Computed values

Task: estimate the r2SCAN+rVV10 result for B6 C1 P6 Si1 (space group No. 160).
Answer: density 3.00 g/cm³, energy above competing phases 39 meV/atom and cohesive energy 5.55 eV/atom

Task: estimate the r2SCAN meta-GGA result for Gd1 O4 Pa1 (space group No. 123).
Answer: density 9.53 g/cm³, energy above competing phases -168 meV/atom and cohesive energy 7.59 eV/atom

Measurements on Mn5 O8 (phase not stated) find a density of 4.85 g/cm³ (293 K).
Q: What does r2SCAN+U give for Mn5 O8 (space group No. 31)?
A: The density is 4.84 g/cm³ and the energy above competing phases is 9 meV/atom.

Task: estimate the r2SCAN meta-GGA result for Al1 B3 V1 (space group No. 164).
Answer: density 3.83 g/cm³, energy above competing phases 87 meV/atom, cohesive energy 5.76 eV/atom and states at Fermi level 0.30 per eV per atom

Q: What does r2SCAN+rVV10 give for BaCuInS3 (space group Pna21)?
A: The density is 4.71 g/cm³, the energy above competing phases is 77 meV/atom and the cohesive energy is 4.22 eV/atom.

Task: estimate the r2SCAN meta-GGA result for Ru2 Sb1 Y5 (space group No. 140).
Answer: density 6.34 g/cm³, energy above competing phases 31 meV/atom, cohesive energy 5.04 eV/atom and states at Fermi level 0.82 per eV per atom

Q: What does r2SCAN meta-GGA give for Ag2 Ca6 Sb1 Te9 (space group No. 162)?
A: The density is 5.13 g/cm³, the energy above competing phases is 103 meV/atom, the cohesive energy is 3.51 eV/atom and the states at Fermi level is 0.62 per eV per atom.

In experiments on CdGa2Se4 (defect chalcopyrite, I-4), the density is 5.32 g/cm³.
Q: What does r2SCAN+rVV10 give for cadmium selenogallate (space group No. 146)?
A: The density is 4.99 g/cm³, the energy above competing phases is 26 meV/atom and the cohesive energy is 3.31 eV/atom.

Task: estimate the r2SCAN meta-GGA result for B16 K1 Na3 P20 (space group No. 115).
Answer: density 2.71 g/cm³ and cohesive energy 4.71 eV/atom

Q: What does r2SCAN meta-GGA give for Bi6 F22 Ti1 (space group No. 2)?
A: The density is 6.45 g/cm³, the energy above competing phases is 40 meV/atom and the cohesive energy is 4.06 eV/atom.

Task: estimate the r2SCAN meta-GGA result for C25 Sc6 V24 (space group No. 83).
Answer: density 5.25 g/cm³, energy above competing phases 23 meV/atom, cohesive energy 6.58 eV/atom and states at Fermi level 0.37 per eV per atom

Task: estimate the r2SCAN meta-GGA result for FeGaN2 (space group I-42d).
Answer: density 5.63 g/cm³, energy above competing phases 61 meV/atom and cohesive energy 4.61 eV/atom

Q: What does r2SCAN+U give for nickelous oxalate (space group No. 14)?
A: The density is 3.54 g/cm³ and the energy above competing phases is 88 meV/atom.

Task: estimate the r2SCAN+rVV10 result for K5 Pd7 Sc5 Te19 (space group No. 156).
Answer: density 6.03 g/cm³, energy above competing phases 31 meV/atom, cohesive energy 3.86 eV/atom and states at Fermi level 0.24 per eV per atom

Q: What does r2SCAN+rVV10 give for Cl12 Na2 Pb5 (space group No. 12)?
A: The density is 4.69 g/cm³, the energy above competing phases is 60 meV/atom and the cohesive energy is 3.31 eV/atom.

Q: What does r2SCAN meta-GGA give for Ca1 F4 K2 (space group No. 139)?
A: The density is 2.51 g/cm³, the energy above competing phases is 36 meV/atom and the cohesive energy is 4.50 eV/atom.